Computed values

Calculations on gaseous TiCl4(PH3)⁻ (doublet, anion of: tetrachloro(phosphine)titanium) with ωB97X-D3(BJ) yield a largest chlorine–titanium–phosphorus bond angle of 175 degrees.